Computed values

When Pb(In) in c-In2O3 (lowest-energy structure taken separately for each charge) is calculated with DD-r²SCAN (remark: not checked against measurements), the V_rel (q = +1, E_F = VBM) is 2.6 Å^3, the relaxation volume ΔV_rel of the +1 charge state, Fermi energy at the conduction band edge is 8.3 Å^3, the minimum dE_f/dε over defect orientations for biaxial tensile strain in the (001) plane, q = +1, E_F at the VBM is -31 meV/%, the largest (most positive) strain derivative of the formation energy among defect orientations, (001) biaxial tension, charge state +1, Fermi level at the valence band maximum is -29 meV/%, the strain sensitivity of the defect formation energy under [110] uniaxial tensile stress, signed minimum over orientations (q = +1, Fermi level at VBM) is -15 meV/% and the max. dE_f/dε over orientations (uniaxial stress ∥ [110], tensile ε > 0, q = +1, E_F = E_VBM) is -6 meV/%.
When Ge(Si) in beta-Si3N4 (lowest-energy structure taken separately for each charge) is calculated with DD-r²SCAN (remark: not checked against measurements), the relaxation volume in charge state 0 is 4.0 Å^3, the slope of the defect formation energy versus biaxial strain in the (001) plane (tensile positive) for charge state 0 is -102 meV/%, the lowest slope of formation energy vs. tensile strain among defect orientations, uniaxial stress along [100], charge 0 is -33 meV/% and the strain derivative of the defect formation energy for uniaxial stress along [100] (tensile strain positive), charge state 0, maximum over defect orientations is -24 meV/%.